DFT results

At the DFT-PBEsol level, BaSrSnO4 (space group Cmc21) shows an avg. distance from Ba to its 8 NNs of 2.790 Å.
According to DFT-PBEsol, BaSrCo$_{3}$O$_{5}$ (space group Imm2) has an avg. distance from Ba to its 8 NNs of 2.728 Å.
At the DFT (r2SCAN) level, BaSrS12 (space group C2) shows an avg. distance from Ba to its 8 NNs of 3.298 Å and an avg. distance from Sr to its 8 NNs of 3.181 Å.